First-principles data

[r2SCAN+rVV10] TiMoNi4Ag2 in P-4m2: magnetization M = 0.52 μB/atom
[rev-vdW-DF2] FePtF6 in P-31c, ferromagnetic order: magnetization M = 0.50 μB/atom
[BEEF-vdW] Ti7In4 in R-3m, -0.5% [0001] uniaxial strain (remark: doubtful): magnetization M = 0.13 μB/atom
[r2SCAN+rVV10] MnSTe in P-6m2 (remark: not the ground state): magnetization M = 1.01 μB/atom